NbPt3 (Pm-3m), +1.5% uniaxial strain along [001], other dimensions held by LDA -> density of states within about 0.2 eV of the Fermi level 1.395 states/eV per atom, mean Fermi velocity 2.451 10⁵ m/s
Mn2B (I4/mcm), -3% uniaxial strain along [100] by WC -> computed band gap 0.00 eV; vs experiment: unstrained Mn2B (phase not stated): band gap 0 eV (a metal, no gap)